- MoP (space group P-6m2), free-standing 0.81 nm diameter [10-10] nanowire, 20 atoms per repeat, as Mo10P10: DFT (r2SCAN) (remark: partly reconstructed from the ideal cut) average bond length change upon relaxation from the ideal cut 0.9 %, greatest width of the nanowire between atomic centres 7.3 angstrom
- Al3Sc (space group Pm-3m), free-standing 1.02 nm thick (100) film, 5 atomic layers, both faces Al-terminated, with 6 H atoms/nm² adsorbed in an ordered layer on the top face, 300 K, current along [011]: DFT (r2SCAN) (remark: not checked against measurements) ballistic conductance per unit width at E − EF = -0.2 eV 6.15 G₀/nm, ballistic conductance per unit width at E − EF = -0.1 eV 7.08 G₀/nm, ballistic conductance per unit width at E − EF = +0.1 eV 7.82 G₀/nm, ballistic conductance per unit width at E − EF = +0.2 eV 7.85 G₀/nm
- N on O's site with added F near the interface of amorphous Al2O3 on amorphous InGaZnO4, 2.5 Å into the amorphous InGaZnO4 from interface 1: hybrid DFT (HSE06) (remark: one site in one model; includes a wider rearrangement of the stack; an unsure charge correction; not checked against measurements) binding energy versus interstitial F 6.3 Å into amorphous InGaZnO4, positive if bound, n-type limit with EF at the a-InGaZnO4 CBM 0.59 eV
- Pd2Si (space group P-62m), neutral Pd vacancy, the lowest of the inequivalent Pd sites, removed Pd referred to the pure element: RPBE on rescaled r2SCAN geometries (remark: not checked against measurements) defect formation energy 1.45 eV
- Ru(0001), with a quarter layer of O in hcp hollows (2×2), C atom (in C4F5; bonded to F and C, and to O of the surface) of reacted hexafluorobutadiene (split into F (on Ru) and C4F5 (on O and Ru)), coverage 0.99 per nm²: RPBE ΔSCF on r2SCAN+rVV10 geometries (remark: its lab check passed, but had no case like this; other products may be lower) C 1s binding energy (referenced to the Fermi level, calibrated to one measured line) 287.51 eV
- gaseous B(OH)3, name: trihydroxyborane: PBE0-D3(BJ)//ωB97X-D3(BJ) (remark: not checked against measurements) IE_v 11.95 eV, adiabatic ionization energy 11.37 eV
- O at an interstitial site in a stack of orthorhombic Hf0.5Zr0.5O2 between two W(001) contacts, 1.6 Å from the outermost atomic plane of the electrode at interface 2, 7.5×10¹³ cm⁻²: hybrid DFT (HSE06) (remark: one site in one model) Bader electron transfer from the defect to the electrode -0.96, Q_Bader(O) -1.35 e
- monoclinic indium gallium zinc oxide (space group P2/m, no. 10), Co(Ga) center, no cation disorder, net spin moment per supercell 3 μB in charge state +1 and 4 μB in charge state 0: DD-r2SCAN (remark: the spin is unsure; such values missed their lab check) vertical optical emission energy, conduction band to defect, charge +1 before capture 2.44 eV, vertical valence-band-to-defect transition energy, initial charge +1 1.64 eV
- formation of cyclo[CH2CHCHCHCHCH]* and H* from 1,3-cyclohexadiene adsorbed on Mo(111), chd: 1,3-cyclohexadiene: rev-vdW-DF2 (remark: not checked against measurements) ΔE of reaction with adsorbates at infinite separation -0.18 eV
- (2×1) Si(001) with H termination everywhere else, band of the Ge-Cl stretch of Cl bonded to Ge (one mode per cell) at the reacting site after the step SiH3Cl(g) → SiH3* + Cl* (at the two atoms of one dimer (bare Ge and bare Ge)), 2.4 nm² supercell: DFT-PBEsol (remark: the product may have lower forms) average interatomic distance in the bonds that stretch 2.196 angstrom
- polar orthorhombic (Pca21) Hf0.5Zr0.5O2 with Gd on 6.25% of the cation sites, Si on 3.12% of the cation sites and compensating vacancies on 1.56% of the O sites, stress-free, one quasi-random Zr15Hf14Gd2SiO63 cell, lowest unconstrained path found for polarization reversal in 32 formula units: HSE06 on r2SCAN+rVV10 geometries (remark: 4f levels left out) calculated energy gap (at the transition state) 5.61 eV
- free pair of neutral manganese and yttrium atoms, pair energy minus the sum of the isolated-atom energies, lowest state found: scalar-relativistic MP2 (remark: not checked against measurements; less sure, as one determinant describes the pair poorly) pair potential V(r) at r = 0.7 Å 528.1 eV, pair potential V(r) at r = 2 Å 2.362 eV
- amorphous indium gallium zinc oxide with an atomic ratio of In:Ga:Zn = 4:2:3, O atom (bonded to 1 In, 1 Ga and 2 Zn; to 2 In and 2 Zn without the defect; 2.65 Å from the defect) at an O vacancy (charge +2; the missing O was bonded to 1 In, 1 Ga and 1 Zn; nearest metals Zn at 2.2 Å, In at 2.2 Å, Ga at 2.3 Å, Zn at 3.3 Å and In at 3.4 Å): DFT (r2SCAN) (remark: such values missed their lab check; a learned potential made the glass) C_Q (e²qQ/h) of ¹⁷O 2.63 MHz, asymmetry parameter η of the electric field gradient tensor 0.82
- monoclinic ZrO2 (P21/c) alloyed with Gd and Ta at 12.5% and 12.5% of the metal sites, respectively, zero external stress, random alloy modelled by one Zr24Gd4Ta4O64 SQS: r2SCAN+rVV10 (remark: not checked against measurements) minimum pseudocubic lattice parameter 5.138 angstrom, second-longest pseudocubic lattice parameter 5.265 angstrom, long-axis lattice parameter of the pseudocubic cell 5.281 angstrom
- 16-cation-layer free-standing (110) slab of NaCl-type AlN (Fm-3m), clean surface: r2SCAN+rVV10 (remark: not checked against measurements) d_1,2 (cation layers numbered from the surface, mean of both surfaces) 1.202 angstrom, d_2,3 (cation layers numbered from the surface, mean of both surfaces) 1.552 angstrom, d_3,4 (cation layers numbered from the surface, mean of both surfaces) 1.375 angstrom, d_4,5 (cation layers numbered from the surface, mean of both surfaces) 1.449 angstrom, d_5,6 (cation layers numbered from the surface, mean of both surfaces) 1.415 angstrom, d_6,7 (cation layers numbered from the surface, mean of both surfaces) 1.430 angstrom
- single gold adatom at an A-type step, with its square microfacet, on Ni(111): transition-state theory on r2SCAN+rVV10 with RPBE's prefactor (remark: this method missed its lab check on barriers) hopping rate per path along the step edge, at its foot, at 25 °C 3.6e+06 s⁻¹, hopping rate per path along the step edge, at its foot, at 100 °C 5e+07 s⁻¹, hopping rate per path along the step edge, at its foot, at 250 °C 1e+09 s⁻¹, hopping rate per path along the step edge, at its foot, at 400 °C 5.4e+09 s⁻¹
- the reaction Ni(CH3CH(CH3)NCHCHNC(CH3)CH3)* → Ni* + CH3CH(CH3)NCHCHNC(CH3)CH3* on Ni/Si-terminated NiSi(111): harmonic transition-state theory on optB88-vdW//rev-vdW-DF2 (remark: the same calculation in rev-vdW-DF2 missed its lab check on barriers; the surface itself rearranges; the saddle has no imaginary mode on a rigid slab; the barrier may be far too high, as the path may not begin at the reactant's lowest pose) log10(k_rev/s⁻¹) at 300 °C, per site at unit coverages 5.0
- orthorhombic (oIII, Pca2_1) HfO2 with 1.56% of its oxygen sites left vacant without charge compensation, constrained to polar-phase (111) (ε_biaxial = +2%), own most stable orientation, Hf32O63 per cell: r2SCAN+rVV10 average Bader charge of Hf 2.70 e, average Bader charge of O -1.37 e
- otherwise H-saturated Si(001)(2×1), reaction AsH2* + H* → AsH* + H2(g) (elimination from an adsorbed fragment; the group's H leaves with the other site's H) at the two atoms of one dimer (Ge-AsH2 and Ge-H), surface cell area 2.36 nm²: RPBE//r2SCAN+rVV10 (remark: not checked against measurements; a spin crossing wasn't calculated; the path's product lies well above the lowest) barrier for the back reaction of the adsorbed products 0.06 eV
- Cl replacing Co at the coincidence heterointerface of CoSi(001) in the B20 structure and the Ti-terminated (111) face of TiN, 1 solute per 1.15 nm², 6:15 surface unit cell match, twist angle 0°, TiN strain 1.5% and -2.4%: DFT (r2SCAN) (remark: not checked against measurements; an idealized interface, with no sites tried inside the TiN; the host has moments that may be an artifact; the interface was relaxed in a higher electronic state; the conductor would break within itself first) bulk-to-surface segregation energy (substitutional in CoSi to the TiN fracture face, negative when the surface is preferred) -9.50 eV
- α-quartz silicon(IV) oxide (space group P3221, no. 154), Be(Si) center, -1 charge state, S = 1/2, symmetry close to C1: r2SCAN on HSE06 geometries net unpaired spin on all beryllium atoms combined -0.01 electrons, net unpaired spin on all oxygen atoms combined 1.00 electrons, net unpaired spin on all silicon atoms combined 0.01 electrons
- elementary step CH2NH2* → CH2NH* + H* at the Al/Rh-terminated (110) surface of RhAl: harmonic transition-state theory on optB88-vdW//rev-vdW-DF2 (remark: the same calculation in rev-vdW-DF2 missed its lab check on barriers) lg(k_fwd/s⁻¹) at 200 °C 4.3, lg(k_fwd/s⁻¹) at 300 °C 5.8, lg(k_fwd/s⁻¹) at 400 °C 6.9, log10(k_rev/s⁻¹) at 300 °C, per site at unit coverages 4.4
- cubic aluminium (space group Fm-3m, no. 225), jump of one solute Mg atom into a neighboring Al vacancy, jump vector (0, 0.5, 0.5) in fractional coordinates, jump length 2.83 Å: RPBE + a wind-force scattering model (remark: the same calculation in r2SCAN missed its lab check; the calculated sign isn't robust) wind effective charge–resistivity product K for current along the hop direction (negative if the atom is pushed with the electrons) 5 micro-ohm cm
- one Cr atom on substrate-free monolayer 1H-MoSe2 with a Mo-centred vacancy including three of its first-shell Se atoms (cut from the top face), deposited from above, final relaxed position, 77 atoms in the periodic sheet: r2SCAN+rVV10 HOMO energy relative to the vacuum level on the atom's side -5.42 eV, bottom empty electronic level, measured from the vacuum level on the side where the atom sits -4.95 eV